Computed values

lutetia(0001) surface [R$\bar{3}$c], 9.8 Å thick film; DFT-HSE06; ionization potential 4.35 eV
RbCrSe2 [R3m], (11-20) surface, 7.6 Å film; DFT-PBEsol; ionization potential 3.08 eV
RuSnSe(100) surface [P2$_{1}$/c], 11.8 Å thick film; r2SCAN+SOC; ionization potential 4.01 eV
ordered MgSn$_{0.5}$Si$_{0.5}$P$_{2}$(100) surface [I$\bar{4}$], 11.6 Å thick film; r2SCAN+rVV10; ionization potential 5.19 eV
HfSnSSe$_{3}$, 2D form; HISS (remark: doubtful); ionization potential 7.02 eV
GeSSe [P2$_{1}$/c], 2D form, 1L; DFT (LDA); ionization potential 6.16 eV
Zn$_{6}$S$_{5}$Te(100) surface [C2], 17.4 Å thick film; vdW-DF3-opt2; ionization potential 5.83 eV
strontium zinc oxide(100) surface [Pnma], 14.5 Å thick film; DFT-PBEsol; ionization potential 5.06 eV
AuGaBrI$_{3}$ [P1], 2D form, 1L; HSE06+D3(BJ) (remark: doubtful); ionization potential 6.93 eV
tungsten telluride [P$\bar{6}$m2], 2D form, 3L; DFT-HSE06; ionization potential 4.95 eV
GeSi$_{5}$(0001) surface [R32], H-terminated 12.7 Å slab; DFT-PBEsol; ionization potential 4.44 eV
BaBePH [P3m1], (11-20) surface, 17.9 Å film; HISS; ionization potential 4.26 eV
AgGaOS(001) surface [P2$_{1}$/c], 14.6 Å thick film; DFT-HSE06; ionization potential 6.76 eV
ordered HfS$_{1.2}$Se$_{0.8}$ [C2/m], 2D form, 1L; HISS; ionization potential 6.91 eV
YFeF$_{6}$(100) surface [C2/m], 5.2 Å thick film; DFT-HSE06; ionization potential 10.53 eV
NaAuSe$_{2}$(010) surface [P2$_{1}$/c], 12.5 Å thick film; DFT-PBEsol; ionization potential 4.59 eV
Cs$_{2}$NiH$_{4}$(100) surface [I4/mmm], 6.1 Å thick film; HSEsol; ionization potential 4.02 eV
Sb$_{6}$S$_{2}$Se$_{2}$Te$_{5}$ [C2/m], 2D form, 2L; rVV10; ionization potential 5.20 eV
Sr2CaI6, neutral I vacancy (next to 3 Sr) in a sheet, 45-atom cell; DFT-r2SCAN (remark: doubtful); ionization potential 4.11 eV
(100)-oriented BaNiO2 surface [Cmcm], film thickness 8.4 Å; DFT-r2SCAN; ionization potential 3.24 eV
ordered Sn$_{0.75}$Ge$_{0.25}$SSe, neutral $\mathrm{S_{Se}}$ (site 3 of 4) in a sheet, periodic cell with 36 atoms; SCAN+rVV10; ionization potential 6.32 eV
Mg$_{3}$S$_{2}$Se(010) surface [Cc], 12.2 Å thick film; DFT (LDA); ionization potential 6.48 eV
ordered In$_{0.4}$Al$_{0.6}$P$_{0.2}$As$_{0.8}$(010) surface [Cm], 6.1 Å thick film; TM; ionization potential 5.29 eV
Pb2CdO2Cl2 [C2/m], sheet, 2 layers; r2SCAN+rVV10; ionization potential 6.04 eV